Computed values

crystal, space group, case, method, result
ordered Na1.5Li0.5SrO2, "Cm, #8", (100)-plane biaxial strain: +2%, GGA-PBEsol, "lowest optical phonon frequency at Γ (imaginary shown as negative) 89.79 cm^-1; average high-frequency dielectric constant 3.436; n_avg (long-wavelength limit, mean over directions) 1.853"
ZrPtO4, "I41md, #109", constrained to the TiPtO4 lattice, GGA-PBEsol, lowest optical phonon frequency at Γ (imaginary shown as negative) -149.9 cm^-1
MgCd3Hg2S6, "P3m1, #156", "+1.6% uniaxial deformation along [11-20], cell otherwise fixed", GGA-PBEsol, lowest optical phonon frequency at Γ (imaginary shown as negative) 22.20 cm^-1
ordered LuTe0.5S0.5, "R3m, #160", -, PET-MAD-S 1.6 (machine-learned potential), lowest optical phonon frequency at Γ (imaginary shown as negative) 102.5 cm^-1
O, "Cmcm, #63", -, r²SCAN+D3(BJ), lowest optical phonon frequency at Γ (imaginary shown as negative) 90.25 cm^-1
Pd4Au, "Immm, #71", -, r²SCAN, lowest optical phonon frequency at Γ (imaginary shown as negative) 62.30 cm^-1
ordered SrCd2Al0.5In0.5Si, "C2, #5", pressurized to 0.5 GPa, GGA-PBEsol, lowest optical phonon frequency at Γ (imaginary shown as negative) 49.34 cm^-1
fluorite-type PtGa2, Fm-3m, +1% uniaxial strain along [001], HSE, lowest optical phonon frequency at Γ (imaginary shown as negative) 162.1 cm^-1
Ta2V5, "I4/mmm, #139", -, r²SCAN, lowest optical phonon frequency at Γ (imaginary shown as negative) 42.02 cm^-1
NaTlI2, "R3m, #160", -, PET-MAD-S 1.6 (machine-learned potential), lowest optical phonon frequency at Γ (imaginary shown as negative) 43.31 cm^-1
ordered In0.4Al0.6As, "I-4m2, #119", pressurized to 3 GPa, HSE, lowest optical phonon frequency at Γ (imaginary shown as negative) 49.65 cm^-1
ordered Sn0.6Si0.4, "Imm2, #44", -, r²SCAN, lowest optical phonon frequency at Γ (imaginary shown as negative) 39.62 cm^-1